## 1T'-tungsten ditelluride (space group P21/m)
optB88-vdW results
DOS within ~0.4 eV of E_F: 0.263 states/eV per atom